Q: What does rev-vdW-DF2 give for the reaction Sc(N(CH3)2)3* + H* → Sc(N(CH3)2)2* + HN(CH3)2* on Al/Sc-terminated Al3Sc(111) precovered with 10.3 H per nm² (simulation cell of 2.03 nm² in the surface plane) (remark: the barrier may be too low, as DFT didn't follow the whole path; DFT didn't follow the whole path)?
A: The dTS(Sc-N), breaking bond is 2.13 Å, the N···H distance in the TS geometry (bond making) is 1.55 Å, the absolute value of the transition-state imaginary frequency, frozen slab is 1040 cm^-1, the transition-state net Bader charge of the adsorbate is -0.43 e and the zero-point energy contribution to the forward activation barrier is -0.02 eV.